{"formula": "Be₃S₄Tl₂", "sg": "Ibam", "xc": "hybrid DFT (HSE06)", "theoretical Eg (direct) [eV]": 1.82}
{"formula": "AuO₄RbSe", "sg": "P2₁/m", "xc": "hybrid DFT (HSE06)", "theoretical Eg (direct) [eV]": 2.22}
{"formula": "Hg₃SSe₃Tl₂", "sg": "P1̄", "xc": "HSE06+D3", "theoretical Eg (direct) [eV]": 1.95, "theoretical density [g/cm3]": 9.05, "formation energy ΔEcp relative to the most competing phases [meV atom⁻¹]": 1}
{"formula": "AsLi₃", "sg": "P6₃/mmc", "xc": "hybrid DFT (HSE06)", "theoretical Eg (direct) [eV]": 2.50}
{"formula": "Na₂PtSe₂", "sg": "Cmc2₁", "xc": "r2SCAN+rVV10", "theoretical Eg (direct) [eV]": 1.64}
{"formula": "alpha-H₂Mg", "expt.": "density 1.45 g/cm³", "xc": "r2SCANh", "theoretical Eg (direct) [eV]": 5.94, "theoretical density [g/cm3]": 1.46, "formation energy ΔEcp relative to the most competing phases [meV atom⁻¹]": -274}
{"formula": "Bi₂LiO₆Sb", "sg": "R3", "xc": "hybrid DFT (HSE06)", "theoretical Eg (direct) [eV]": 4.48}
{"formula": "GeH₃Rb", "sg": "P2₁/m", "xc": "DFT (r2SCAN)", "theoretical Eg (direct) [eV]": 2.93}
{"formula": "BLaN₂", "sg": "Cmce", "xc": "DFT-PBE", "theoretical Eg (direct) [eV]": 1.83}
{"formula": "Cu₂S", "sg": "P4₃2₁2", "expt.": "Cu2S (γ (chalcocite), P21/c): smallest direct gap 1.83 eV (film, 300 K, transmission and reflection)", "xc": "hybrid DFT (HSE06)", "theoretical Eg (direct) [eV]": 1.95}
{"formula": "KCaSb", "sg": "P4/nmm", "xc": "r2SCANh", "theoretical Eg (direct) [eV]": 2.61, "theoretical density [g/cm3]": 2.85, "formation energy ΔEcp relative to the most competing phases [meV atom⁻¹]": -67}
{"formula": "S₄TaTl₃", "sg": "R3c", "expt.": "S4TaTl3 (I-43m): band gap 2.6 eV", "xc": "DFT-PBE", "theoretical Eg (direct) [eV]": 3.07}
{"formula": "BaHO₂V", "sg": "P4/mmm", "xc": "r2SCAN+U+rVV10", "theoretical Eg (direct) [eV]": 1.32}
{"formula": "Cs₄O₄Rh", "sg": "I4/m", "xc": "DFT (r2SCAN)", "theoretical Eg (direct) [eV]": 1.23}
{"formula": "F₆LuNaYb", "sg": "P3", "xc": "hybrid DFT (HSE06)", "theoretical Eg (direct) [eV]": 2.71}
{"formula": "BaPdS₂", "sg": "Cmcm", "xc": "hybrid DFT (HSE06)", "theoretical Eg (direct) [eV]": 1.16}
{"formula": "BaNaO₄V", "sg": "P3m1", "xc": "DFT (r2SCAN)", "theoretical Eg (direct) [eV]": 4.23}
{"formula": "Cs₂CuSb", "sg": "Cmcm", "xc": "hybrid DFT (HSE06)", "theoretical Eg (direct) [eV]": 1.78, "theoretical density [g/cm3]": 4.54, "formation energy ΔEcp relative to the most competing phases [meV atom⁻¹]": -31}
{"formula": "Cs3MgCl5", "sg": "I4/mcm", "xc": "hybrid DFT (HSE06)", "theoretical Eg (direct) [eV]": 5.99}
{"formula": "H₂MgO₂", "sg": "Cmc2₁", "xc": "r2SCAN+rVV10", "theoretical Eg (direct) [eV]": 5.30}
{"formula": "LiO₄VZn", "sg": "Imma", "xc": "hybrid DFT (HSE06)", "theoretical Eg (direct) [eV]": 4.31}
{"formula": "MnTaO4", "sg": "P-1", "xc": "r2SCAN+U", "theoretical Eg (direct) [eV]": 1.36}
{"formula": "GeMg₂Se₄", "sg": "I4̄2m", "expt.": "GeMg2Se4 (orthorhombic, Pnma): band gap 2.02 eV (single crystal)", "xc": "hybrid DFT (HSE06)", "theoretical Eg (direct) [eV]": 3.21}
{"formula": "Ca2ZrGeN4", "sg": "I-4", "xc": "hybrid DFT (HSE06)", "theoretical Eg (direct) [eV]": 4.32}